Computed values

According to CCSD(T)//ωB97X-D3(BJ), the gas-phase conversion of TiI₄ to Ti(CH₃CH₂O)I₃ via protonolysis by CH₃CH₂OH with release of HI (remark: the same calculation in ωB97M-V missed its lab check on transition metals' reaction enthalpies) has a ΔrH(298 K) of -25.9 kJ mol⁻¹.

At the ωB97M-V//ωB97X-D3(BJ) level, gas-phase ligand exchange between WO₂Cl₂ and GeH₄ to form WH(O)₂Cl and GeH₃Cl (remark: not checked against measurements) shows a ΔrH(298 K) of 56.9 kJ mol⁻¹, a ΔG_rxn (100 °C, 1 bar) of 48.0 kJ mol⁻¹, a ΔG_rxn (200 °C, 1 bar) of 45.5 kJ mol⁻¹, a ΔG_rxn (300 °C, 1 bar) of 43.0 kJ mol⁻¹ and a ΔG_rxn (400 °C, 1 bar) of 40.6 kJ mol⁻¹.

According to PBE0-D3(BJ)//ωB97X-D3(BJ), the gas-phase protolysis WBr3I2 + HI → WBr2I3 + HBr (remark: the same calculation in ωB97M-V missed its lab check on transition metals' reaction enthalpies; strong spin-orbit coupling is left out) has a ΔrH(298 K) of 4.2 kJ mol⁻¹.

At the CCSD(T)//ωB97X-D3(BJ) level, the abstraction reaction Ti(CH₃)Cl₃ + Cl → Ti(CH₂)Cl₃ + HCl in the gas phase (remark: the same calculation in ωB97M-V missed its lab check on transition metals' reaction enthalpies) shows a ΔrH(298 K) of -12.4 kJ mol⁻¹.

At the r2SCAN-D4//ωB97X-D3(BJ) level, the gas-phase protolysis MoO2Cl2 + CH3C(O)OH → MoO2(CH3C(O)O)Cl + HCl (remark: the same calculation in ωB97M-V missed its lab check on transition metals' reaction enthalpies) shows a ΔrH(298 K) of 6.7 kJ mol⁻¹.

At the PBE0-D3(BJ)//ωB97X-D3(BJ) level, the abstraction GeCl₂(g) + SiCl₃(g) → GeCl(g) + SiCl₄(g) shows a ΔrH(298 K) of -40.7 kJ mol⁻¹.

At the PBE0-D3(BJ)//ωB97X-D3(BJ) level, the abstraction SiH(CH₃)₃(g) + CH₃(g) → Si(CH₃)₃(g) + CH₄(g) shows a ΔrH(298 K) of -51.4 kJ mol⁻¹.

At the ωB97M-V//ωB97X-D3(BJ) level, the gas-phase silylation Ni(tmeda)Cl2 + SiH2Cl2 → Ni(SiHCl2)(tmeda)Cl + HCl (tmeda: tetramethylethylenediamine) (remark: not checked against measurements) shows a ΔrH(298 K) of 100.1 kJ mol⁻¹, a ΔG_rxn (100 °C, 1 bar) of 118.9 kJ mol⁻¹, a ΔG_rxn (200 °C, 1 bar) of 124.2 kJ mol⁻¹, a ΔG_rxn (300 °C, 1 bar) of 129.4 kJ mol⁻¹ and a ΔG_rxn (400 °C, 1 bar) of 134.6 kJ mol⁻¹.

At the PBE0-D3(BJ)//ωB97X-D3(BJ) level, the gas-phase insertion reaction of GeH₂ with SiH₂Cl₂ giving GeH₃SiHCl₂ shows a ΔrH(298 K) of -188.9 kJ mol⁻¹.

According to ωB97M-V//ωB97X-D3(BJ), the gas-phase protolysis Rh(EtCp)(chd) + CH3OH → Rh(CH3O)(chd) + EtCpH (EtCpH: 1-ethylcyclopentadiene, chd: 1,3-cyclohexadiene) (remark: this method missed its lab check on transition metals' reaction enthalpies) has a ΔrH(298 K) of 182.3 kJ mol⁻¹, a ΔG_rxn (100 °C, 1 bar) of 169.7 kJ mol⁻¹, a ΔG_rxn (200 °C, 1 bar) of 166.8 kJ mol⁻¹, a ΔG_rxn (300 °C, 1 bar) of 164.1 kJ mol⁻¹ and a ΔG_rxn (400 °C, 1 bar) of 161.4 kJ mol⁻¹.

At the ωB97M-V//ωB97X-D3(BJ) level, gas-phase ligand exchange between WH(O)Cl₃ and BH₃ to form WH₂(O)Cl₂ and BH₂Cl (remark: not checked against measurements) shows a ΔrH(298 K) of -34.8 kJ mol⁻¹, a ΔG_rxn (100 °C, 1 bar) of -41.6 kJ mol⁻¹, a ΔG_rxn (200 °C, 1 bar) of -43.3 kJ mol⁻¹, a ΔG_rxn (300 °C, 1 bar) of -45.0 kJ mol⁻¹ and a ΔG_rxn (400 °C, 1 bar) of -46.6 kJ mol⁻¹.

At the ωB97M-V//ωB97X-D3(BJ) level, the gas-phase protolysis Rh(hfac)(CO)2 + (CH3)2NNH2 → Rh(CH3N(CH3)NH)(CO)2 + Hhfac (Hhfac: hexafluoroacetylacetone (enol), hfac: hexafluoroacetylacetonate) (remark: this method missed its lab check on transition metals' reaction enthalpies) shows a ΔrH(298 K) of 73.8 kJ mol⁻¹, a ΔG_rxn (100 °C, 1 bar) of 67.5 kJ mol⁻¹, a ΔG_rxn (200 °C, 1 bar) of 65.8 kJ mol⁻¹, a ΔG_rxn (300 °C, 1 bar) of 64.0 kJ mol⁻¹ and a ΔG_rxn (400 °C, 1 bar) of 62.1 kJ mol⁻¹.

According to ωB97M-V//ωB97X-D3(BJ), the gas-phase ligand exchange Ir(hfac)(CO)2 + SiH2Cl2 → IrCl(CO)2 + SiH2ClOC(CF3)(CHC(CF3)(O)) (hfac: hexafluoroacetylacetonate) (remark: not checked against measurements) has a ΔrH(298 K) of 113.4 kJ mol⁻¹, a ΔG_rxn (100 °C, 1 bar) of 100.7 kJ mol⁻¹, a ΔG_rxn (200 °C, 1 bar) of 97.6 kJ mol⁻¹, a ΔG_rxn (300 °C, 1 bar) of 94.6 kJ mol⁻¹ and a ΔG_rxn (400 °C, 1 bar) of 91.7 kJ mol⁻¹.

According to PW6B95-D3(BJ)//ωB97X-D3(BJ), the gas-phase insertion reaction of SiCl₂ with Nb(CH₃)₃Cl₂ giving Nb(SiCl₂CH₃)(CH₃)₂Cl₂ (remark: the same calculation in ωB97M-V missed its lab check on transition metals' reaction enthalpies) has a ΔrH(298 K) of -179.9 kJ mol⁻¹.

According to PW6B95-D3(BJ)//ωB97X-D3(BJ), the gas-phase ligand exchange Ti(CH3)Cl3 + SiH(CH3)3 → TiHCl3 + Si(CH3)4 (remark: not checked against measurements) has a ΔrH(298 K) of 17.4 kJ mol⁻¹.

At the CCSD(T)//ωB97X-D3(BJ) level, the abstraction reaction B(CH₃)₃ + Cl → B(CH₂)(CH₃)₂ + HCl in the gas phase shows a ΔrH(298 K) of -27.2 kJ mol⁻¹.

At the PBE0-D3(BJ)//ωB97X-D3(BJ) level, the reaction of SnCl₂ with Si₂Cl₆ to form Sn(SiCl₃)Cl and SiCl₄ in the gas phase (remark: not checked against measurements) shows a ΔrH(298 K) of 37.6 kJ mol⁻¹.

According to r2SCAN-D4//PBE0-D3(BJ), the gas-phase reaction CH3CH2NCH2 → C2H5 + CH2N has a ΔrH(298 K) of 271.7 kJ mol⁻¹.

At the PW6B95-D3(BJ)//ωB97X-D3(BJ) level, the oxidative addition reaction RhH(CO)₃ + CH₃CH₂I → RhH(C₂H₅)I(CO)₃ in the gas phase (remark: the same calculation in ωB97M-V missed its lab check on transition metals' reaction enthalpies) shows a ΔrH(298 K) of -49.4 kJ mol⁻¹.

According to ωB97M-V//ωB97X-D3(BJ), the gas-phase insertion Pt(MeCp)(CH3)3 + GeH2 → Pt(GeH2CH3)(MeCp)(CH3)2 (remark: this method missed its lab check on transition metals' reaction enthalpies) has a ΔrH(298 K) of -260.8 kJ mol⁻¹, a ΔG_rxn (100 °C, 1 bar) of -197.7 kJ mol⁻¹, a ΔG_rxn (200 °C, 1 bar) of -181.0 kJ mol⁻¹, a ΔG_rxn (300 °C, 1 bar) of -164.5 kJ mol⁻¹ and a ΔG_rxn (400 °C, 1 bar) of -148.2 kJ mol⁻¹.

According to ωB97M-V//ωB97X-D3(BJ), the gas-phase protolysis MoCp2Cl2 + HCOOH → Mo(HCOO)CpCl2 + CpH (remark: this method missed its lab check on transition metals' reaction enthalpies) has a ΔrH(298 K) of 46.2 kJ mol⁻¹, a ΔG_rxn (100 °C, 1 bar) of 36.7 kJ mol⁻¹, a ΔG_rxn (200 °C, 1 bar) of 34.3 kJ mol⁻¹, a ΔG_rxn (300 °C, 1 bar) of 31.9 kJ mol⁻¹ and a ΔG_rxn (400 °C, 1 bar) of 29.5 kJ mol⁻¹.

According to ωB97M-V//ωB97X-D3(BJ), the gas-phase oxidative addition RhH(PF3)3 + SiH2Cl2 → RhH2(SiHCl2)(PF3)3 (remark: this method missed its lab check on transition metals' reaction enthalpies) has a ΔrH(298 K) of -103.5 kJ mol⁻¹, a ΔG_rxn (100 °C, 1 bar) of -31.4 kJ mol⁻¹, a ΔG_rxn (200 °C, 1 bar) of -11.5 kJ mol⁻¹, a ΔG_rxn (300 °C, 1 bar) of 8.4 kJ mol⁻¹ and a ΔG_rxn (400 °C, 1 bar) of 28.1 kJ mol⁻¹.

At the r2SCAN-D4//ωB97X-D3(BJ) level, the oxidative addition reaction Rh(CH₂CHCH₂)(CO) + SiH₂Cl₂ → Rh(CH₂CHCH₂)(SiH₂Cl)Cl(CO) in the gas phase (remark: the same calculation in ωB97M-V missed its lab check on transition metals' reaction enthalpies; an atom bridges the metal and another atom in the product) shows a ΔrH(298 K) of -118.0 kJ mol⁻¹.

At the r2SCAN-D4//ωB97X-D3(BJ) level, the gas-phase protolysis ScHBr2 + H2 → ScH2Br + HBr (remark: the same calculation in ωB97M-V missed its lab check on transition metals' reaction enthalpies) shows a ΔrH(298 K) of 227.4 kJ mol⁻¹.